{"compound": "fcc Pr", "space_group": "Fm-3m", "method": "r2SCAN meta-GGA", "enthalpy of formation [eV/atom]": 0.01}
{"compound": "BaCuAmO2(BO3)", "space_group": "P4bm", "method": "r2SCAN meta-GGA", "enthalpy of formation [eV/atom]": -2.58}
{"compound": "Cu1 Fr4 O7 Si2", "space_group": "P-1", "method": "r2SCAN meta-GGA", "enthalpy of formation [eV/atom]": -2.19}
{"compound": "Ca6 O1 Si2", "space_group": "Fm-3m", "method": "r2SCAN meta-GGA", "enthalpy of formation [eV/atom]": -1.00}